Calculations on Zr6AuAl in P4/mmm with r2SCAN yield an absorption of a small sphere in water (400 to 700 nm) of 16 μm²/μm³ and an absorption of a small sphere in water (700 to 1350 nm) of 3.9 μm²/μm³.
Calculations on rhombohedral V3N2 (vanadium nitride) in R-3c with r2SCAN yield an absorption of a small sphere in water (400 to 700 nm) of 14 μm²/μm³ and an absorption of a small sphere in water (700 to 1350 nm) of 4.2 μm²/μm³.
With r2SCAN, we obtain for Sc5RhGa4 in P4/mmm an absorption of a small sphere in water (400 to 700 nm) of 15 μm²/μm³ and an absorption of a small sphere in water (700 to 1350 nm) of 3.5 μm²/μm³.
Calculations on cubic intermetallic LiPtIn2 in Fm-3m with r2SCAN yield an absorption of a small sphere in water (400 to 700 nm) of 18 μm²/μm³ and an absorption of a small sphere in water (700 to 1350 nm) of 7.8 μm²/μm³.
Calculations on Co5Al4Si in P4/mmm with r2SCAN yield an absorption of a small sphere in water (400 to 700 nm) of 18 μm²/μm³ and an absorption of a small sphere in water (700 to 1350 nm) of 8.7 μm²/μm³.
Calculations on Pd8SiTe2 in C2/m with r2SCAN yield an absorption of a small sphere in water (400 to 700 nm) of 19 μm²/μm³ and an absorption of a small sphere in water (700 to 1350 nm) of 5.5 μm²/μm³.
With r2SCAN, we obtain for tetragonal intermetallic Co4Cu in I4/m an absorption of a small sphere in water (400 to 700 nm) of 14 μm²/μm³ and an absorption of a small sphere in water (700 to 1350 nm) of 3.6 μm²/μm³.
Calculations on trigonal ordered Hf0.5Ti1.5InC in P3m1 with r2SCAN yield an absorption of a small sphere in water (400 to 700 nm) of 14 μm²/μm³ and an absorption of a small sphere in water (700 to 1350 nm) of 5.1 μm²/μm³.
Calculations on V5Ru2Ir in I4/mmm with r2SCAN yield an absorption of a small sphere in water (400 to 700 nm) of 8.1 μm²/μm³ and an absorption of a small sphere in water (700 to 1350 nm) of 3.1 μm²/μm³.
Calculations on tetragonal intermetallic Y5PtAu4 in P4/mmm with r2SCAN yield an absorption of a small sphere in water (400 to 700 nm) of 31 μm²/μm³ and an absorption of a small sphere in water (700 to 1350 nm) of 6.0 μm²/μm³.
With r2SCAN+rVV10, we obtain for rhombohedral intermetallic YCo in R-3m an absorption of a small sphere in water (400 to 700 nm) of 18 μm²/μm³ and an absorption of a small sphere in water (700 to 1350 nm) of 6.3 μm²/μm³.
With r2SCAN, we obtain for hexagonal intermetallic Sc3Ti in P63/mmc an absorption of a small sphere in water (400 to 700 nm) of 16 μm²/μm³ and an absorption of a small sphere in water (700 to 1350 nm) of 5.1 μm²/μm³.